Computed values

formula	space group	method	result	expt.
orthorhombic Mn₂OF₃	Pnma	r²SCAN+U	distance to the convex hull 54 meV/atom; crystallographic density D_x 4.14 g/cm³	-
orthorhombic BaMg₄Zn	Pmma	r2SCAN	R(450 nm) 71 %; R(550 nm) 70 %; R(633 nm) 68 %; R(650 nm) 68 %	-
orthorhombic lead fluoroberyllate (PbBeF₄)	Pnma	r²SCAN+rVV10 shifted to the HSE06 gap	long-wavelength refractive index 1.62; high-frequency dielectric constant 2.63; refractive index n (λ = 589 nm) 1.64; birefringence Δn at long wavelengths 0.016; refractive-index anisotropy at 589 nm 0.018; Abbe no. 50	PbBeF4 (phase not stated): refractive index 1.612 (at 589 nm, least principal value)
monoclinic In₂CrGeSe₆	C2/c	r²SCAN+rVV10 shifted to the HSE06 gap	real part of the refractive index at 589 nm with the electric field 26° off the a axis 3.26; principal refractive index at 589 nm (axis inclined 42° to c) 3.59; refractive index at 589 nm for light polarized at 41° to b 3.77	-
C9H7IN2O	P-1	r²SCAN+rVV10	electron effective mass along the a axis 1.9 mₑ	-
LaPd4Sb	Cmmm	r2SCAN	C11 173 GPa; C12 102 GPa; C13 89.8 GPa; C22 200 GPa; C23 103 GPa; C33 198 GPa	-
β-K2SO4-type rubidium tetrabromozincate	-	r²SCAN+rVV10	average QTAIM atomic volume of Rb 29.5 Å³; average QTAIM atomic volume of Zn 13.4 Å³; average QTAIM atomic volume of Br 41.4 Å³	-
monoclinic LiMo₃O₈	C2/m	r²SCAN+U	m_e* along b 1.1 mₑ; electron effective mass along the a axis 2.1 mₑ; electron effective mass perpendicular to the ab plane 16 mₑ	-